Computed values

| Compound | Symmetry | System | Theory | Result |
|---|---|---|---|---|
| Ag-Cu-Al compound Ag6Cu5Al | Amm2, orthorhombic | - | DFT (r2SCAN) | lattice parameter a 8.974 Å; b-axis length 2.794 Å; c-axis lattice parameter 14.14 Å |
| anti-Th3P4-type Gd4Sb3 | - | point defect Sr(Gd), 1-in-16 replacement | DFT-PBEsol | lattice parameter a 9.219 Å; average nearest-neighbor distance at the 9-coordinate dopant site 3.351 Å; ΔV/V (per-atom volumes) 1.255 % |